RbLiSnO$_{2}$ (space group C2/m); hybrid DFT (HSE06); calculated band-gap energy: 2.82 eV
CaAu (space group Pm-3m); DFT (r2SCAN); calculated band-gap energy: 0.00 eV
beta-gold monoselenide (space group C2/m); r2SCAN+rVV10; calculated band-gap energy: 0.00 eV; vs measured: band gap = 0.6 eV (α, bulk)
NaCaCu$_{2}$P$_{2}$ (space group P-3m1); DFT (r2SCAN); calculated band-gap energy: 0.00 eV
anticotunnite caesium sulfide; hybrid DFT (HSE06); calculated band-gap energy: 3.26 eV
HgTh$_{2}$N$_{2}$Se$_{2}$ (space group P4$_{2}$/nmc); hybrid DFT (HSE06); calculated band-gap energy: 1.75 eV
TlI3 (space group C2/m); hybrid DFT (HSE06); calculated band-gap energy: 1.67 eV
Zr$_{5}$ZnSb$_{3}$ (space group P6$_{3}$/mcm); DFT (r2SCAN); calculated band-gap energy: 0.00 eV
CaHfBr$_{6}$ (space group P-31m); hybrid DFT (HSE06); calculated band-gap energy: 3.77 eV
BaPb$_{3}$S$_{4}$ (space group R-3m); hybrid DFT (HSE06); calculated band-gap energy: 1.53 eV
Rb$_{2}$Hf$_{3}$O$_{7}$ (space group P2/m); hybrid DFT (HSE06); calculated band-gap energy: 5.80 eV
Hf$_{6}$Be$_{15}$B$_{8}$ (space group Fm-3m); DFT (r2SCAN); calculated band-gap energy: 0.00 eV
Cs$_{2}$BaTe$_{2}$ (space group P-3m1); hybrid DFT (HSE06); calculated band-gap energy: 2.79 eV
RbBa(CO$_{3}$)F (space group Imm2); DFT (r2SCAN); calculated band-gap energy: 4.70 eV
CsGaSe$_{2}$-mC16; hybrid DFT (HSE06); calculated band-gap energy: 3.54 eV
Ca$_{2}$CoMnO$_{6}$ (space group R-3); r2SCANh; calculated band-gap energy: 1.29 eV